Simulation summary

| Formula | Space group | Theory | Remark | Configurational energy (Pna21 ordering taken as zero) [meV/atom] |
|---|---|---|---|---|
| ZnGeN2 | P3m1, No. 156 | AM05 | - | 192.4 |
| ZnSnN2 | Pmn21, No. 31 | WC | doubtful: it includes the strain energy of another functional's geometry | 89.34 |